Computed values

PW91 predicts that the (010) face of YSc2In2N5 (Imm2) (film 6.9 angstroms in thickness) (remark: doubtful: it includes the strain energy of another functional's geometry) has a surface energy γ of 0.85 J/m^2.

rev-vdW-DF2 gives the (001) face of Ti2Pd3 (Cmcm) (film 4.6 angstroms in thickness) (remark: doubtful: it includes the strain energy of another functional's geometry) a surface energy γ of 1.80 J/m^2.

PBE gives the (0001) face of corundum-type indium(III) oxide (R-3c) (film 7.4 angstroms in thickness) a surface energy γ of 0.98 J/m^2.

SevenNet-l3i5 (machine-learned potential) predicts that the (001) face of MgZnO2 (I4_1/amd) (film 4.3 angstroms in thickness) has a surface energy γ of 0.69 J/m^2.

PBEsol gives the (010) surface of GeSiO4 (Cmmm) (12.3 Å film) a surface energy γ of 1.10 J/m^2.

PBE gives the (010) face of WMo (Cmmm) (film 18.0 angstroms in thickness) a surface energy γ of 3.05 J/m^2.

PBEsol predicts that the (111) surface of Cs2HfCl6 (Fm-3m) (11.9 Å film) has a surface energy γ of 0.06 J/m^2.

PBE predicts that the (010) surface of V2HfTa2C5 (Imm2) (6.6 Å film) has a surface energy γ of 1.37 J/m^2.

PBE predicts that the (100) face of MnP-type platinum monogermanide (film 5.8 angstroms in thickness) has a surface energy γ of 1.23 J/m^2.

In experiments on Co (Fm-3m), the mean surface energy is 2.282 J/m² (high temperature, near melting point). PBEsol predicts that the (001) face of cobalt (Fm-3m) (film 15.6 angstroms in thickness) has a surface energy γ of 2.97 J/m^2.

RPBE predicts that the (100) face of CaMnSi (P4/nmm) (film 7.9 angstroms in thickness) (remark: doubtful: it includes the strain energy of another functional's geometry) has a surface energy γ of 1.18 J/m^2.

PET-OMAD-S (machine-learned potential) predicts that the (100) face of Al3B2P5 (Imm2) (film 3.6 angstroms in thickness) has a surface energy γ of 0.85 J/m^2.

LDA predicts that the (001) face of CoNiSi4 (C2/m) (film 12.8 angstroms in thickness) has a surface energy γ of 2.12 J/m^2.

PBEsol gives the (010) face of ZrTiNbN3 (Imm2) (film 4.4 angstroms in thickness) a surface energy γ of 1.50 J/m^2.

r2SCAN+SOC predicts that the (110) surface of HfPdBi (I4mm) (9.6 Å film) (remark: doubtful: it includes the strain energy of another functional's geometry) has a surface energy γ of 0.99 J/m^2.

PET-OMat-S (machine-learned potential) predicts that the (101) face of Li2PdH4 (I4/mmm) (film 14.7 angstroms in thickness) has a surface energy γ of 0.25 J/m^2.